{"formula": "AgAuAl2O4", "sg": "P-6m2, hexagonal", "xc": "r2SCAN", "electron density-of-states effective mass [m_0]": 0.71, "DOS effective mass md* for holes [m_0]": 3.88, "smallest vertical gap to the next band up among states near the conduction band edge [eV]": 1.52, "smallest principal value of the conduction-band effective mass tensor [m_0]": 0.29, "electron effective mass in the heaviest direction [m_0]": 1.18, "magnitude of the exchange splitting of the conduction band edge [eV]": 0.00}
{"formula": "CuMg2InS4", "sg": "I-42m, tetragonal", "xc": "r2SCAN", "electron density-of-states effective mass [m_0]": 0.24, "DOS effective mass md* for holes [m_0]": 6.20, "smallest vertical gap to the next band up among states near the conduction band edge [eV]": 1.17, "smallest principal value of the conduction-band effective mass tensor [m_0]": 0.23, "electron effective mass in the heaviest direction [m_0]": 0.28, "magnitude of the exchange splitting of the conduction band edge [eV]": 0.00}
{"formula": "Li2SiF6", "sg": "P321, trigonal", "xc": "r2SCAN+rVV10", "electron density-of-states effective mass [m_0]": 0.66, "DOS effective mass md* for holes [m_0]": 18.82, "smallest vertical gap to the next band up among states near the conduction band edge [eV]": 2.21, "smallest principal value of the conduction-band effective mass tensor [m_0]": 0.66, "electron effective mass in the heaviest direction [m_0]": 0.68, "magnitude of the exchange splitting of the conduction band edge [eV]": 0.00}
{"formula": "Mg5CdO6", "sg": "C2/m, monoclinic", "xc": "r2SCAN", "electron density-of-states effective mass [m_0]": 0.34, "DOS effective mass md* for holes [m_0]": 1.73, "smallest vertical gap to the next band up among states near the conduction band edge [eV]": 3.53, "smallest principal value of the conduction-band effective mass tensor [m_0]": 0.35, "electron effective mass in the heaviest direction [m_0]": 0.35, "magnitude of the exchange splitting of the conduction band edge [eV]": 0.00}
{"formula": "YAl3N4", "sg": "Cm, monoclinic", "xc": "r2SCAN, at 300 K", "electron density-of-states effective mass [m_0]": 0.29, "DOS effective mass md* for holes [m_0]": 6.25}
{"formula": "Ca2Ni3O8", "sg": "C2/m, monoclinic", "xc": "r2SCAN+U+rVV10, without spin-orbit coupling, at 300 K", "electron density-of-states effective mass [m_0]": 5.86, "DOS effective mass md* for holes [m_0]": 6.34}
{"formula": "BaSrInSbO6", "sg": "F-43m", "xc": "r2SCAN", "electron density-of-states effective mass [m_0]": 0.23, "DOS effective mass md* for holes [m_0]": 6.17, "smallest vertical gap to the next band up among states near the conduction band edge [eV]": 3.72, "smallest principal value of the conduction-band effective mass tensor [m_0]": 0.23, "electron effective mass in the heaviest direction [m_0]": 0.23, "magnitude of the exchange splitting of the conduction band edge [eV]": 0.00}
{"formula": "Ca2CdP2", "sg": "Cmc2_1, orthorhombic", "xc": "r2SCAN, without spin-orbit coupling, at 300 K", "electron density-of-states effective mass [m_0]": 0.76, "DOS effective mass md* for holes [m_0]": 0.63}
{"formula": "CaLaMgTaO6", "sg": "P2_1, monoclinic", "xc": "r2SCAN+rVV10", "electron density-of-states effective mass [m_0]": 2.85, "DOS effective mass md* for holes [m_0]": 10.44, "smallest vertical gap to the next band up among states near the conduction band edge [eV]": 0.08, "smallest principal value of the conduction-band effective mass tensor [m_0]": 1.86, "electron effective mass in the heaviest direction [m_0]": 7.27, "magnitude of the exchange splitting of the conduction band edge [eV]": 0.00}
{"formula": "Zn2Ta2O7", "sg": "C2/m, monoclinic", "xc": "r2SCAN+rVV10", "electron density-of-states effective mass [m_0]": 1.48, "DOS effective mass md* for holes [m_0]": 5.34, "smallest vertical gap to the next band up among states near the conduction band edge [eV]": 0.90, "smallest principal value of the conduction-band effective mass tensor [m_0]": 0.86, "electron effective mass in the heaviest direction [m_0]": 3.54, "magnitude of the exchange splitting of the conduction band edge [eV]": 0.00}
{"formula": "orthorhombic ZnGeN2", "sg": "Pna2_1, orthorhombic", "xc": "a calculation of effective masses (r2SCAN on HSE06's structure, without spin-orbit coupling)", "electron density-of-states effective mass [m_0]": 0.20, "DOS effective mass md* for holes [m_0]": 1.74, "avg. mh* [m_0]": 1.37, "smallest vertical gap to the next band up among states near the conduction band edge [eV]": 2.43, "smallest principal value of the conduction-band effective mass tensor [m_0]": 0.20, "electron effective mass in the heaviest direction [m_0]": 0.22}
{"formula": "CsLaCdS3", "sg": "Cmcm, orthorhombic", "xc": "r2SCAN+rVV10, without spin-orbit coupling, at 300 K", "electron density-of-states effective mass [m_0]": 0.37, "DOS effective mass md* for holes [m_0]": 8.30}